A neutral Nb vacancy in Cu3NbS2Te2 (Cmm2) (32-atom cell) was studied in PBEsol (remark: doubtful: the moment doesn't fit the electron count, so bands are partly filled on this k-mesh), where its total spin moment m_s of the cell equals 1.109 μB and its largest atomic spin magnetic moment equals 0.127 μB.
an O4SnZr(100) slab (No. 119) (9.9 Å film) was studied in rigid-ion Morse (force field), where its surface energy σ equals 1.93 J/m².